DFT results

Compound, System, Theory, Remark, C_Q (e²qQ/h) of ⁷¹Ga [MHz]
glassy InGaZnO₄, "Ga atom (bonded to 5 O; 2.99 Å from the defect) at interstitial H (charge +1; as a hydroxyl; nearest metals In at 2.4 Å, Zn at 2.5 Å, Zn at 2.6 Å, In at 2.6 Å and Ga at 2.7 Å)", HSE06 on r2SCAN geometries, such values missed their lab check; a learned potential made the glass, -18.7